With r2SCAN+U, we obtain for Ba2CoWO6 in Fm-3m an ω_max of 812 cm⁻¹, an average phonon frequency of 305 cm⁻¹, a Debye temperature Θ_D based on the mean phonon frequency ⟨ω⟩ of 585 K, a width of the largest phonon bandgap of 83 cm⁻¹, a zero-point energy of 56.7 meV atom⁻¹ and a heat capacity per unit mass at constant volume and 298 K of 0.330 J g⁻¹ K⁻¹.

Calculations on ilmenite-type LiAsO3 in R-3 with r²SCAN yield an ω_max of 781 cm⁻¹, a frequency of the uppermost LO branch as q → 0 of 779 cm⁻¹, an average phonon frequency of 443 cm⁻¹, a Debye temperature Θ_D based on the mean phonon frequency ⟨ω⟩ of 850 K, a width of the largest phonon bandgap of 0 cm⁻¹ and a zero-point energy of 82.4 meV atom⁻¹.

Calculations on Sr2ZnSbP in Cmc21 with r2SCAN+rVV10 yield an ω_max of 332 cm⁻¹, a frequency of the uppermost LO branch as q → 0 of 332 cm⁻¹, an average phonon frequency of 138 cm⁻¹, a Debye temperature Θ_D based on the mean phonon frequency ⟨ω⟩ of 264 K, a width of the largest phonon bandgap of 39 cm⁻¹ and a zero-point energy of 25.6 meV atom⁻¹.

With r²SCAN, we obtain for GdMoO4Cl in C2/m an ω_max of 993 cm⁻¹, a frequency of the uppermost LO branch as q → 0 of 990 cm⁻¹, an average phonon frequency of 327 cm⁻¹, a Debye temperature Θ_D based on the mean phonon frequency ⟨ω⟩ of 627 K, a width of the largest phonon bandgap of 342 cm⁻¹ and a zero-point energy of 60.8 meV atom⁻¹.

With r2SCAN+U, we obtain for Li4FeSbO6 in C2 an ω_max of 693 cm⁻¹, a frequency of the uppermost LO branch as q → 0 of 693 cm⁻¹, an average phonon frequency of 368 cm⁻¹, a Debye temperature Θ_D based on the mean phonon frequency ⟨ω⟩ of 705 K, a width of the largest phonon bandgap of 0 cm⁻¹ and a zero-point energy of 68.4 meV atom⁻¹.

Calculations on Ti2Pt2InBi in I-42d with r²SCAN yield an ω_max of 256 cm⁻¹, a frequency of the uppermost LO branch as q → 0 of 253 cm⁻¹, an average phonon frequency of 154 cm⁻¹, a Debye temperature Θ_D based on the mean phonon frequency ⟨ω⟩ of 295 K, a width of the largest phonon bandgap of 10 cm⁻¹ and a zero-point energy of 28.6 meV atom⁻¹.

Calculations on Ga4Al2O9 in P-3c1 with r²SCAN yield an ω_max of 780 cm⁻¹, a frequency of the uppermost LO branch as q → 0 of 780 cm⁻¹, an average phonon frequency of 424 cm⁻¹, a Debye temperature Θ_D based on the mean phonon frequency ⟨ω⟩ of 813 K, a width of the largest phonon bandgap of 0 cm⁻¹ and a zero-point energy of 78.8 meV atom⁻¹.

Calculations on neodymium disulfide in P2_1/c with r²SCAN yield an ω_max of 406 cm⁻¹, an average phonon frequency of 193 cm⁻¹, a Debye temperature Θ_D based on the mean phonon frequency ⟨ω⟩ of 370 K, a width of the largest phonon bandgap of 82 cm⁻¹, a zero-point energy of 35.8 meV atom⁻¹ and a heat capacity per unit mass at constant volume and 298 K of 0.330 J g⁻¹ K⁻¹.